Relaxed structures from a DFT study of the reaction Si-H* + SiH3(NiPr2) → Si-SiH3* + HNiPr2 (ligand exchange on a hydrogen-ended surface) on Si(110), with one H on each top Si atom

They can include metastable forms and reference structures, such as a clean host or a free molecule. Learned potentials proposed many of the starting structures, and made any amorphous part.

A slab (C6H41NSi61), relaxed in r2SCAN+rVV10 with the first 24 atoms held:
109
Lattice="11.531 0 0 0 10.8715 0 0 0 27.5" pbc="T T F"
H 0 0.874 6
H 3.844 0.874 6
H 7.687 0.874 6
H 1.922 3.203 6
H 5.766 3.203 6
H 9.609 3.203 6
H 0 6.309 6
H 3.844 6.309 6
H 7.687 6.309 6
H 1.922 8.639 6
H 5.766 8.639 6
H 9.609 8.639 6
Si 0 0 7.214
Si 3.844 0 7.214
Si 7.687 0 7.214
Si 1.922 4.077 7.214
Si 5.766 4.077 7.214
Si 9.609 4.077 7.214
Si 0 5.436 7.214
Si 3.844 5.436 7.214
Si 7.687 5.436 7.214
Si 1.922 9.513 7.214
Si 5.766 9.513 7.214
Si 9.609 9.513 7.214
Si 0 1.359 9.13
Si 3.844 1.36 9.127
Si 7.688 1.36 9.128
Si 1.921 2.718 9.128
Si 5.766 2.718 9.128
Si 9.609 2.718 9.13
Si 0 6.795 9.127
Si 3.843 6.794 9.129
Si 7.688 6.794 9.128
Si 1.921 8.153 9.128
Si 5.766 8.153 9.127
Si 9.609 8.154 9.128
Si 3.844 0 11.045
Si 7.689 0.001 11.046
Si 1.92 4.075 11.048
Si 5.767 4.076 11.048
Si 3.844 5.433 11.048
Si 7.689 5.434 11.046
Si 11.53 5.435 11.045
Si 1.921 9.515 11.045
Si 5.766 9.514 11.044
Si 9.609 9.513 11.047
Si 11.529 0.002 11.051
Si 9.609 4.074 11.053
Si 3.845 1.358 12.965
Si 7.689 1.353 12.971
Si 11.528 1.354 12.978
Si 1.921 2.712 12.966
Si 5.768 2.715 12.967
Si 9.608 2.72 12.981
Si -0.001 6.798 12.96
Si 3.844 6.795 12.965
Si 7.688 6.797 12.962
Si 1.923 8.155 12.962
Si 5.765 8.155 12.962
Si 9.608 8.159 12.968
Si 1.924 4.082 14.873
Si 5.765 4.084 14.876
Si 9.608 4.098 14.892
Si 0.008 5.43 14.868
Si 3.843 5.427 14.875
Si 7.68 5.436 14.876
Si 1.928 9.516 14.875
Si 5.763 9.516 14.876
Si 9.609 9.513 14.891
Si 0.002 10.854 14.891
Si 3.845 10.863 14.874
Si 7.686 10.858 14.886
H 0.009 0.86 16.101
H 3.846 0.865 16.088
H 7.674 0.883 16.081
H 1.919 3.214 16.091
H 5.767 3.215 16.093
H 9.61 3.226 16.108
H 0.036 6.317 16.071
H 3.842 6.297 16.092
H 7.653 6.325 16.079
H 1.949 8.63 16.077
H 5.748 8.629 16.079
H 9.613 8.616 16.089
H 9.672 6.315 17.525
H 0.216 7.884 17.826
H 7.501 9.442 17.816
H 0.161 9.636 18.036
H 9.499 10.818 18.022
H 8.911 5.125 18.593
C 9.5 6.044 18.567
C 0.321 8.687 18.556
Si 8.598 9.863 18.723
H 7.802 7.303 18.791
H 1.346 8.68 18.935
H 10.468 5.828 19.027
N 9.466 8.455 19.172
C 8.767 7.169 19.295
C 10.842 8.523 19.688
H 7.972 10.627 19.846
H 11.045 7.569 20.184
H 10.835 10.609 20.298
C 11.006 9.621 20.736
H 7.911 5.866 20.808
C 8.479 6.797 20.75
H 0.487 9.618 21.144
H 7.904 7.583 21.243
H 9.405 6.652 21.312
H 10.298 9.487 21.556

A slab (C6H41NSi61), relaxed in r2SCAN+rVV10 with the first 24 atoms held:
109
Lattice="11.531 0 0 0 10.8715 0 0 0 27.5" pbc="T T F"
H 0 0.874 6
H 3.844 0.874 6
H 7.687 0.874 6
H 1.922 3.203 6
H 5.766 3.203 6
H 9.609 3.203 6
H 0 6.309 6
H 3.844 6.309 6
H 7.687 6.309 6
H 1.922 8.639 6
H 5.766 8.639 6
H 9.609 8.639 6
Si 0 0 7.214
Si 3.844 0 7.214
Si 7.687 0 7.214
Si 1.922 4.077 7.214
Si 5.766 4.077 7.214
Si 9.609 4.077 7.214
Si 0 5.436 7.214
Si 3.844 5.436 7.214
Si 7.687 5.436 7.214
Si 1.922 9.513 7.214
Si 5.766 9.513 7.214
Si 9.609 9.513 7.214
Si 0 1.359 9.13
Si 3.844 1.36 9.127
Si 7.687 1.36 9.128
Si 1.921 2.717 9.128
Si 5.765 2.717 9.128
Si 9.609 2.718 9.13
Si 0 6.795 9.127
Si 3.843 6.794 9.129
Si 7.688 6.794 9.127
Si 1.922 8.154 9.128
Si 5.766 8.153 9.128
Si 9.609 8.154 9.127
Si 3.845 0.002 11.046
Si 7.688 0.003 11.049
Si 1.92 4.074 11.049
Si 5.766 4.075 11.048
Si -0.001 5.433 11.044
Si 3.843 5.433 11.048
Si 7.688 5.433 11.044
Si 1.922 9.516 11.045
Si 5.766 9.515 11.044
Si 9.609 9.515 11.043
Si -0.001 0.002 11.052
Si 9.609 4.073 11.052
Si 3.845 1.362 12.966
Si 7.688 1.355 12.975
Si 11.528 1.352 12.982
Si 1.92 2.714 12.97
Si 5.768 2.72 12.971
Si 9.609 2.719 12.98
Si 0 6.797 12.958
Si 3.845 6.795 12.965
Si 7.687 6.795 12.958
Si 1.923 8.153 12.96
Si 5.765 8.155 12.961
Si 9.608 8.154 12.959
Si 1.925 4.087 14.876
Si 5.77 4.092 14.881
Si 9.61 4.098 14.889
Si 0.007 5.434 14.868
Si 3.846 5.431 14.879
Si 7.688 5.442 14.875
Si 1.928 9.513 14.874
Si 5.76 9.516 14.875
Si 9.601 9.506 14.879
Si 11.528 10.844 14.892
Si 3.843 10.863 14.873
Si 7.684 10.856 14.886
H 11.528 0.843 16.109
H 3.841 0.861 16.09
H 7.688 0.866 16.093
H 1.918 3.218 16.093
H 5.773 3.219 16.095
H 9.611 3.228 16.105
H 0.028 6.323 16.07
H 3.842 6.305 16.093
H 7.681 6.337 16.072
H 1.954 8.626 16.076
H 5.738 8.627 16.076
H 9.584 8.607 16.074
H 11.367 8.254 17.505
H 7.684 9.529 17.791
H 10.148 5.747 17.873
H 8.466 5.413 18.298
H 6.819 7.308 18.309
C 0.036 8.548 18.536
H 0.751 9.373 18.527
C 9.476 5.521 18.702
H 9.891 9.844 18.689
Si 7.62 8.453 18.813
H 0.515 7.706 19.042
H 9.768 4.563 19.14
N 9.229 7.945 19.134
C 10.277 8.972 19.233
C 9.521 6.636 19.743
H 6.873 9.016 19.981
H 10.542 6.688 20.13
H 7.564 6.23 20.596
C 10.544 9.408 20.675
H 11.285 10.21 20.707
C 8.603 6.324 20.924
H 9.628 9.766 21.148
H 10.933 8.578 21.269
H 8.883 5.378 21.392
H 8.651 7.112 21.678

A slab (C6H41NSi61), relaxed in r2SCAN+rVV10 with the first 24 atoms held:
109
Lattice="11.531 0 0 0 10.8715 0 0 0 27.5" pbc="T T F"
H 0 0.874 6
H 3.844 0.874 6
H 7.687 0.874 6
H 1.922 3.203 6
H 5.766 3.203 6
H 9.609 3.203 6
H 0 6.309 6
H 3.844 6.309 6
H 7.687 6.309 6
H 1.922 8.639 6
H 5.766 8.639 6
H 9.609 8.639 6
Si 0 0 7.214
Si 3.844 0 7.214
Si 7.687 0 7.214
Si 1.922 4.077 7.214
Si 5.766 4.077 7.214
Si 9.609 4.077 7.214
Si 0 5.436 7.214
Si 3.844 5.436 7.214
Si 7.687 5.436 7.214
Si 1.922 9.513 7.214
Si 5.766 9.513 7.214
Si 9.609 9.513 7.214
Si -0.001 1.359 9.13
Si 3.843 1.36 9.127
Si 7.687 1.359 9.13
Si 1.921 2.717 9.128
Si 5.765 2.718 9.128
Si 9.609 2.717 9.13
Si -0.001 6.795 9.126
Si 3.843 6.794 9.13
Si 7.688 6.795 9.127
Si 1.921 8.154 9.128
Si 5.765 8.153 9.128
Si 9.609 8.154 9.128
Si 3.843 0.002 11.045
Si 1.919 4.074 11.049
Si 5.766 4.075 11.048
Si 3.842 5.432 11.049
Si 7.688 5.433 11.043
Si 11.529 5.434 11.042
Si 1.92 9.516 11.045
Si 5.765 9.516 11.044
Si 9.608 9.515 11.046
Si 7.688 0.003 11.051
Si 11.529 0.003 11.053
Si 9.609 4.073 11.054
Si 3.842 1.362 12.963
Si 7.689 1.356 12.979
Si 11.527 1.351 12.984
Si 1.917 2.715 12.971
Si 5.766 2.716 12.969
Si 9.609 2.722 12.984
Si 0 6.797 12.955
Si 3.842 6.794 12.966
Si 7.685 6.797 12.956
Si 1.922 8.155 12.961
Si 5.763 8.155 12.96
Si 9.608 8.155 12.963
Si 1.921 4.086 14.878
Si 5.764 4.086 14.877
Si 9.609 4.107 14.892
Si 0.009 5.44 14.87
Si 3.842 5.429 14.879
Si 7.678 5.438 14.869
Si 1.928 9.515 14.877
Si 5.756 9.518 14.872
Si 9.606 9.505 14.886
Si 11.529 10.847 14.897
Si 3.841 10.867 14.87
Si 7.685 10.851 14.889
H -0.001 0.855 16.107
H 3.843 0.866 16.086
H 7.684 0.856 16.101
H 1.914 3.218 16.096
H 5.772 3.218 16.095
H 9.608 3.235 16.108
H 0.035 6.34 16.061
H 3.843 6.302 16.094
H 7.65 6.336 16.063
H 1.96 8.63 16.08
H 5.728 8.633 16.075
H 9.589 8.604 16.078
H 9.593 6.471 17.437
H 7.375 8.059 17.749
H 0.184 8.169 17.742
H 8.018 9.659 18.128
H 8.499 4.5 18.339
H 10.914 4.598 18.302
C 9.612 6.312 18.529
H 10.436 10.055 18.476
H 7.456 5.895 18.583
H 0.255 6.091 18.631
C 7.516 8.785 18.552
C 8.406 5.447 18.875
C 10.88 5.532 18.869
Si 10.926 8.707 18.877
H 6.53 9.097 18.905
N 9.625 7.62 19.226
C 8.347 8.185 19.688
H 8.375 5.224 19.944
H 10.894 5.295 19.936
H 0.322 8.911 20.024
H 7.774 7.368 20.133
H 9.119 10.082 20.441
C 8.581 9.202 20.801
H 7.624 9.55 21.194
H 9.152 8.757 21.616

A slab (C6H41NSi61), relaxed in r2SCAN+rVV10 with the first 24 atoms held:
109
Lattice="11.531 0 0 0 10.8715 0 0 0 27.5" pbc="T T F"
H 0 0.874 6
H 3.844 0.874 6
H 7.687 0.874 6
H 1.922 3.203 6
H 5.766 3.203 6
H 9.609 3.203 6
H 0 6.31 6
H 3.844 6.31 6
H 7.687 6.31 6
H 1.922 8.639 6
H 5.766 8.639 6
H 9.609 8.639 6
Si 0 0 7.214
Si 3.844 0 7.214
Si 7.687 0 7.214
Si 1.922 4.077 7.214
Si 5.766 4.077 7.214
Si 9.609 4.077 7.214
Si 0 5.436 7.214
Si 3.844 5.436 7.214
Si 7.687 5.436 7.214
Si 1.922 9.513 7.214
Si 5.766 9.513 7.214
Si 9.609 9.513 7.214
Si 0 1.36 9.127
Si 3.844 1.36 9.128
Si 7.688 1.359 9.13
Si 1.922 2.718 9.128
Si 5.766 2.718 9.129
Si 9.609 2.718 9.13
Si -0.001 6.795 9.128
Si 3.844 6.795 9.129
Si 7.688 6.795 9.127
Si 1.921 8.153 9.128
Si 5.766 8.154 9.128
Si 9.609 8.154 9.128
Si 3.843 0.001 11.046
Si 11.53 0.002 11.046
Si 1.921 4.076 11.049
Si 5.767 4.076 11.049
Si 3.844 5.434 11.048
Si 7.688 5.435 11.045
Si 11.53 5.435 11.047
Si 1.921 9.515 11.044
Si 5.766 9.516 11.045
Si 9.609 9.514 11.047
Si 7.689 0.003 11.051
Si 9.609 4.074 11.053
Si 3.842 1.358 12.966
Si 7.69 1.355 12.978
Si 11.529 1.354 12.97
Si 1.919 2.715 12.968
Si 5.766 2.713 12.967
Si 9.61 2.721 12.981
Si 0 6.798 12.963
Si 3.843 6.796 12.965
Si 7.688 6.799 12.96
Si 1.922 8.156 12.963
Si 5.765 8.155 12.962
Si 9.61 8.16 12.969
Si 1.921 4.086 14.876
Si 5.763 4.083 14.874
Si 9.61 4.098 14.892
Si 0.006 5.437 14.877
Si 3.843 5.428 14.876
Si 7.679 5.432 14.868
Si 1.925 9.517 14.876
Si 5.761 9.516 14.876
Si 9.61 9.515 14.891
Si 0.002 10.859 14.884
Si 3.843 10.862 14.875
Si 7.686 10.855 14.891
H 0.016 0.887 16.077
H 3.844 0.863 16.09
H 7.679 0.861 16.102
H 1.92 3.216 16.093
H 5.768 3.215 16.092
H 9.607 3.228 16.108
H 0.031 6.325 16.08
H 3.845 6.299 16.092
H 7.652 6.319 16.071
H 1.94 8.63 16.079
H 5.741 8.629 16.078
H 9.606 8.617 16.088
H 9.517 6.33 17.543
H 0.192 9.484 17.799
H 7.473 7.835 17.876
H 7.51 9.593 18.026
H 9.705 10.835 17.97
H 10.331 5.159 18.592
C 9.731 6.072 18.581
C 7.371 8.661 18.581
H 11.426 7.344 18.73
Si 10.616 9.906 18.693
H 6.353 8.655 18.978
H 8.785 5.849 19.08
N 9.771 8.49 19.162
C 10.482 7.209 19.27
C 8.404 8.55 19.7
H 11.223 10.701 19.804
H 8.226 7.61 20.232
H 8.382 10.655 20.238
C 10.824 6.853 20.718
C 8.239 9.68 20.713
H 11.392 5.921 20.764
H 7.233 9.672 21.139
H 11.417 7.644 21.179
H 9.919 6.715 21.314
H 8.963 9.587 21.524

A slab (H26Si61), relaxed in r2SCAN+rVV10 with the first 24 atoms held:
87
Lattice="11.531 0 0 0 10.8715 0 0 0 27.5" pbc="T T F"
H 0 0.874 6
H 3.844 0.874 6
H 7.687 0.874 6
H 1.922 3.203 6
H 5.766 3.203 6
H 9.609 3.203 6
H 0 6.309 6
H 3.844 6.309 6
H 7.687 6.309 6
H 1.922 8.639 6
H 5.766 8.639 6
H 9.609 8.639 6
Si 0 0 7.214
Si 3.844 0 7.214
Si 7.687 0 7.214
Si 1.922 4.077 7.214
Si 5.766 4.077 7.214
Si 9.609 4.077 7.214
Si 0 5.436 7.214
Si 3.844 5.436 7.214
Si 7.687 5.436 7.214
Si 1.922 9.513 7.214
Si 5.766 9.513 7.214
Si 9.609 9.513 7.214
Si 3.843 1.359 9.128
Si 7.689 1.357 9.129
Si 11.529 1.357 9.128
Si 1.921 2.717 9.128
Si 5.766 2.717 9.127
Si 9.609 2.718 9.128
Si 3.844 6.798 9.125
Si 7.688 6.797 9.127
Si 11.529 6.796 9.127
Si 1.92 8.153 9.126
Si 5.766 8.154 9.127
Si 9.609 8.157 9.138
Si 1.924 4.084 11.042
Si 5.764 4.082 11.042
Si 9.608 4.081 11.043
Si 3.844 5.442 11.043
Si 7.687 5.44 11.046
Si 11.53 5.439 11.046
Si 1.918 9.509 11.045
Si 5.765 9.51 11.048
Si 3.841 10.865 11.042
Si 7.688 10.866 11.046
Si 11.528 10.868 11.046
Si 9.608 9.505 11.075
Si 0.004 1.374 12.949
Si 3.84 1.353 12.957
Si 7.683 1.365 12.954
Si 1.927 2.723 12.956
Si 5.757 2.712 12.951
Si 9.606 2.721 12.959
Si 0.002 6.788 12.974
Si 3.843 6.795 12.968
Si 7.683 6.789 12.974
Si 9.61 8.143 13.011
Si 1.921 8.153 12.968
Si 5.765 8.154 12.971
Si 0.002 0.016 14.854
Si 7.692 0.007 14.864
Si 1.923 4.075 14.875
Si 5.749 4.062 14.865
Si 9.601 4.076 14.877
Si 3.84 5.422 14.875
Si 7.666 5.401 14.868
Si 11.529 5.409 14.875
Si 1.917 9.53 14.87
Si 5.772 9.529 14.876
Si 9.615 9.537 14.916
Si 3.844 10.865 14.873
H 0.008 0.881 16.074
H 3.841 0.872 16.083
H 7.686 0.88 16.078
H 1.928 3.195 16.083
H 5.748 3.187 16.077
H 9.603 3.197 16.086
H 0.005 6.281 16.089
H 3.848 6.291 16.091
H 7.632 6.264 16.084
H 1.915 8.657 16.084
H 5.78 8.658 16.092
Si 9.742 8.705 17.109
H 8.814 7.594 17.429
H 11.128 8.288 17.438
H 9.396 9.872 17.965

A slab (H26Si61), relaxed in r2SCAN+rVV10 with the first 24 atoms held:
87
Lattice="11.531 0 0 0 10.8715 0 0 0 27.5" pbc="T T F"
H 0 0.874 6
H 3.844 0.874 6
H 7.687 0.874 6
H 1.922 3.203 6
H 5.766 3.203 6
H 9.609 3.203 6
H 0 6.31 6
H 3.844 6.31 6
H 7.687 6.31 6
H 1.922 8.639 6
H 5.766 8.639 6
H 9.609 8.639 6
Si 0 0 7.214
Si 3.844 0 7.214
Si 7.687 0 7.214
Si 1.922 4.077 7.214
Si 5.766 4.077 7.214
Si 9.609 4.077 7.214
Si 0 5.436 7.214
Si 3.844 5.436 7.214
Si 7.687 5.436 7.214
Si 1.922 9.513 7.214
Si 5.766 9.513 7.214
Si 9.609 9.513 7.214
Si 3.844 1.359 9.127
Si 7.689 1.358 9.129
Si 11.529 1.357 9.129
Si 1.92 2.716 9.127
Si 5.766 2.717 9.128
Si 9.609 2.718 9.129
Si -0.001 6.798 9.127
Si 3.843 6.798 9.126
Si 7.689 6.796 9.127
Si 1.921 8.155 9.128
Si 5.767 8.153 9.126
Si 9.609 8.157 9.137
Si 7.69 -0.001 11.048
Si 1.921 4.08 11.042
Si 5.762 4.083 11.042
Si 9.61 4.081 11.046
Si -0.001 5.44 11.045
Si 3.841 5.441 11.044
Si 7.687 5.438 11.046
Si 1.921 9.512 11.048
Si 5.769 9.51 11.045
Si 3.846 10.865 11.041
Si 11.528 10.868 11.049
Si 9.609 9.506 11.072
Si 1.929 2.708 12.95
Si 0 1.363 12.96
Si 3.847 1.352 12.957
Si 7.684 1.376 12.954
Si 5.759 2.723 12.958
Si 9.612 2.727 12.967
Si 0.003 6.79 12.972
Si 3.843 6.795 12.967
Si 7.682 6.79 12.97
Si 9.606 8.143 13.005
Si 1.921 8.155 12.97
Si 5.764 8.154 12.966
Si 7.684 0.011 14.856
Si 11.52 -0.001 14.869
Si 1.94 4.059 14.861
Si 5.765 4.077 14.875
Si 9.618 4.089 14.886
Si 0.029 5.405 14.867
Si 3.846 5.422 14.874
Si 7.685 5.419 14.877
Si 1.913 9.528 14.878
Si 5.767 9.529 14.87
Si 9.597 9.526 14.916
Si 3.841 10.865 14.873
H 3.845 0.872 16.083
H 7.681 0.873 16.079
H 11.521 0.87 16.085
H 1.939 3.187 16.075
H 5.761 3.199 16.085
H 9.614 3.209 16.094
H 0.089 6.27 16.08
H 3.835 6.29 16.091
H 7.663 6.299 16.086
H 1.908 8.655 16.093
H 5.766 8.653 16.081
Si 9.444 8.62 17.083
H 10.029 7.273 17.272
H 8.016 8.577 17.494
H 10.154 9.576 17.975

A slab (H26Si61), relaxed in r2SCAN+rVV10 with the first 24 atoms held:
87
Lattice="11.531 0 0 0 10.8715 0 0 0 27.5" pbc="T T F"
H 0 0.874 6
H 3.844 0.874 6
H 7.687 0.874 6
H 1.922 3.203 6
H 5.766 3.203 6
H 9.609 3.203 6
H 0 6.309 6
H 3.844 6.309 6
H 7.687 6.309 6
H 1.922 8.639 6
H 5.766 8.639 6
H 9.609 8.639 6
Si 0 0 7.214
Si 3.844 0 7.214
Si 7.687 0 7.214
Si 1.922 4.077 7.214
Si 5.766 4.077 7.214
Si 9.609 4.077 7.214
Si 0 5.436 7.214
Si 3.844 5.436 7.214
Si 7.687 5.436 7.214
Si 1.922 9.513 7.214
Si 5.766 9.513 7.214
Si 9.609 9.513 7.214
Si 3.844 1.359 9.127
Si 7.689 1.357 9.128
Si 11.529 1.357 9.129
Si 1.921 2.717 9.127
Si 5.766 2.717 9.128
Si 9.609 2.718 9.128
Si -0.001 6.797 9.127
Si 3.843 6.798 9.126
Si 7.689 6.796 9.127
Si 1.921 8.154 9.127
Si 5.767 8.152 9.126
Si 9.609 8.157 9.138
Si 1.922 4.082 11.042
Si 5.762 4.084 11.042
Si 9.61 4.081 11.044
Si -0.001 5.441 11.045
Si 3.841 5.441 11.044
Si 7.687 5.438 11.046
Si 1.922 9.51 11.048
Si 5.768 9.509 11.044
Si 3.846 10.865 11.042
Si 7.69 10.869 11.047
Si 11.529 10.867 11.047
Si 9.609 9.505 11.074
Si 0.002 1.363 12.956
Si 3.847 1.353 12.957
Si 7.682 1.376 12.951
Si 1.929 2.711 12.95
Si 5.759 2.723 12.957
Si 9.612 2.723 12.961
Si 0.002 6.789 12.973
Si 3.843 6.795 12.968
Si 7.683 6.789 12.973
Si 9.606 8.143 13.009
Si 1.92 8.154 12.971
Si 5.765 8.154 12.967
Si 7.684 0.014 14.854
Si 11.523 0.004 14.867
Si 1.939 4.062 14.864
Si 5.765 4.076 14.876
Si 9.617 4.08 14.88
Si 0.023 5.402 14.868
Si 3.847 5.422 14.875
Si 7.688 5.413 14.877
Si 1.913 9.529 14.877
Si 5.768 9.529 14.87
Si 9.599 9.533 14.916
Si 3.841 10.865 14.873
H 3.845 0.872 16.083
H 7.679 0.878 16.076
H 11.526 0.876 16.081
H 1.939 3.187 16.077
H 5.76 3.197 16.085
H 9.613 3.2 16.089
H 0.065 6.266 16.082
H 3.837 6.29 16.092
H 7.68 6.287 16.09
H 1.906 8.658 16.093
H 5.769 8.655 16.082
Si 9.452 8.68 17.101
H 10.27 7.478 17.386
H 8.036 8.391 17.445
H 9.921 9.792 17.972
